- substrate-free HfO2 film with a thickness of 8 cation layers, cut parallel to the (010) plane of the polar Pca21 crystal, polar axis c, bare: r2SCAN+rVV10 (remark: not checked against measurements) cation layer 1 effective coordination number (layers numbered from the surface, mean of top and bottom) 5.4, cation layer 2 effective coordination number (layers numbered from the surface, mean of top and bottom) 6.8, cation layer 3 effective coordination number (layers numbered from the surface, mean of top and bottom) 6.9, cation layer 4 effective coordination number (layers numbered from the surface, mean of top and bottom) 6.8
- free-standing (100) film of 6 cation layers cut from body-centred tetragonal (P42/mnm) GaN, indexed on a 5.5 × 5.5 × 3.2 Å cell, 2×1 cell, with 2 HF taken up on each face per 35 Å² cell: r2SCAN+rVV10 (remark: not checked against measurements) cation layer 1 effective coordination number (layers numbered from the surface, mean of top and bottom) 3.9, cation layer 2 effective coordination number (layers numbered from the surface, mean of top and bottom) 4.0, cation layer 3 effective coordination number (layers numbered from the surface, mean of top and bottom) 4.0
- substrate-free Hf0.5Zr0.5O2 film with a thickness of 6 cation layers, cut parallel to the (001) plane of the polar Pca21 crystal, polar axis c, Hf and Zr in alternate planes, with 1 × (Cl⁻ added on the positive face and H⁺ added on the negative face) per 26 Å² cell: r2SCAN+rVV10 (remark: not checked against measurements) CN_eff (cation layer 1 from the polarization's positive face) 5.4, CN_eff (cation layer 2 from the polarization's positive face) 7.0, CN_eff (cation layer 3 from the polarization's positive face) 6.8, CN_eff (cation layer 4 from the polarization's positive face) 6.8, CN_eff (cation layer 5 from the polarization's positive face) 6.7, CN_eff (cation layer 6 from the polarization's positive face) 5.7
- a free-standing (011) film of 8 cation layers cut from polar orthorhombic (Pca21) ZrO2, polar axis c, with 1 × (OH⁻ added on the positive face and H⁺ added on the negative face) per 38 Å² cell: r2SCAN+rVV10 (remark: not checked against measurements) CN_eff (cation layer 1 from the polarization's positive face) 5.6, CN_eff (cation layer 2 from the polarization's positive face) 6.5, CN_eff (cation layer 3 from the polarization's positive face) 6.8, CN_eff (cation layer 4 from the polarization's positive face) 6.7, CN_eff (cation layer 5 from the polarization's positive face) 6.7, CN_eff (cation layer 6 from the polarization's positive face) 6.7